Simulation summary

the gas-phase dissociative ionization e⁻ + SiH2(OH)2 → SiH2(OH)⁺ + OH + 2 e⁻ by PBE0-D3(BJ)//ωB97X-D3(BJ) (remark: not checked against measurements) => thermochemical threshold at 0 K 12.77 eV